compound	space group	system	theory	remark	result	measured
tetragonal IrO2	P42/mnm	at 6 GPa	PET-OMAD-S (machine-learned potential)	-	elastic constant C44 114.0 GPa; polycrystalline Poisson's ratio ν (Hill average) 0.361	-
LaMg2Ge2	P-3m1	-	PBE+D3(BJ)	-	density of states within about 0.2 eV of the Fermi energy 0.538 states/eV per atom	-
hexagonal VTa2N3	P-6m2	-	PET-OMat-S (machine-learned potential)	without LO-TO splitting	maximum zone-center phonon frequency (no LO-TO splitting) 628 1/cm	-
WMo2	I4/mmm	-	PET-MAD-S 1.6 (machine-learned potential)	-	average volume per atom 16 Å³/atom	-
cubic CuS2	Pa-3	-	GGA-PBE	-	density of states within about 0.4 eV of the Fermi energy 0.516 states/eV per atom	-
trigonal Zn2BeS3	P3m1	+2% (10-10) biaxial strain	PET-OMat-S+D3(BJ) (machine-learned potential)	-	mean κ_lat (T = 300 K) 17.83 W m-1 K-1; basal-plane (⊥ c) lattice thermal conductivity at T = 300 K 19.04 W m-1 K-1; phonon thermal conductivity along the c-axis at 300 K 15.42 W m-1 K-1; direction-averaged lattice contribution to the thermal conductivity at 300 K with every element isotopically pure 18.88 W m-1 K-1	-
fcc Hf	-	-	LAK	-	density of states within about 0.4 eV of the Fermi energy 1.259 states/eV per atom	-
hexagonal CuLi2As	P63/mmc	-	rSCAN	-	density of states within about 0.2 eV of the Fermi energy 0.075 states/eV per atom	-
cubic ZnO	F-43m	+4.5% biaxial strain parallel to (111), zero out-of-plane strain	rSCAN	-	calculated energy band gap 0.9 eV	unstrained ZnO (zinc blende, F-43m): band gap = 3.27 eV
tetragonal Al3NiPtRh	P4mm	-	r²SCAN	-	elastic constant C33 230.6 GPa; elastic constant C44 114.4 GPa; polycrystalline Poisson's ratio ν (Hill average) 0.341; isotropic aggregate V_P 5.614 km s⁻¹; polycrystalline transverse sound velocity 2.760 km s⁻¹; Debye temperature from elastic constants 391.0 K	-
tetragonal W2PbBaO8	I-4	-	HSE	-	calculated energy band gap 4.8 eV	-
antifluorite SnMg2	Fm-3m	+1% (001) biaxial strain	PET-OMat-S (machine-learned potential)	-	lowest optical phonon frequency at Γ (imaginary shown as negative) 169.6 1/cm	-
alpha-AlLiO2	-	-4.5% [0001] uniaxial strain, lateral dimensions fixed	PET-OMat-S (machine-learned potential)	-	ΔE vs. the undeformed cell 13.85 meV/atom; uniaxial stress σ (positive in tension) -12.66 GPa	-
Cu3Au-type Cu3Pt	-	at 6 GPa	PW91	-	calculated energy band gap 0.0 eV	Cu3Pt (ordered L1_2, Pm-3m) at ambient pressure: band gap = 0 eV (metallic, no gap)
In2GaAs2Sb	I-4m2	-	MACE-MPA-0 (machine-learned potential)	-	lowest optical phonon frequency at Γ (imaginary shown as negative) 48.58 1/cm	-
rhombohedral V2TaB6	R-3m	-	GGA-PBEsol	-	compression modulus 302 GPa	-